Simulation summary

formula	space group	method	E above hull [meV/atom]	mass density [g/cm3]
hexagonal indium chromium chloride In3Cr2Cl9	No. 194	r²SCAN+U+rVV10	14	3.66